Q: What does HSE06+D3(BJ) give for VMoNbS6 (Cm, #8) (+2% biaxial strain in the (001) plane, other dimensions held) (remark: doubtful)?
A: The theoretical energy gap is 0.28 eV.

Q: What does r2SCAN+D3(BJ) give for AgNaSn2F6 (R3) (remark: doubtful: it includes the strain energy of another functional's geometry)?
A: The ΔE_f is -2.32 eV/atom.

Task: estimate the rev-vdW-DF2 result for YTeI (Pmmn, #59).
Answer: ΔE_f -1.69 eV/atom

Q: What does r2SCAN give for CuPtF6 (R-3) (+2% uniaxial strain along [0001], other dimensions held)?
A: The lowest zone-center optical phonon frequency (negative if imaginary) is -1100 cm⁻¹.

Q: What does PBEsol give for Zr2TiPdSi4 (Pm, #6)?
A: The mean density of states in a window of roughly ±0.2 eV centred on E_F is 0.560 states/eV per atom, the G_Hill is 43.84 GPa, the Young's modulus E in the Hill approximation is 119.8 GPa, the Hill-averaged Poisson ratio is 0.366, the longitudinal wave velocity of the polycrystalline aggregate is 5.934 km/s and the transverse wave speed c_T in a polycrystalline solid is 2.729 km/s.

Task: estimate the SevenNet-0 (machine-learned potential) result for TiNbCoSi2 (I-4m2).
Answer: V/N 15.1 Å³ per atom

Task: estimate the PBEsol result for V2GaC (R3m, #160).
Answer: lowest zone-center optical phonon frequency (negative if imaginary) 125.0 cm⁻¹

Q: What does optB88-vdW give for Zr2Fe (Cmcm)?
A: The magnetic moment per atom is 0.03 μ_B/atom.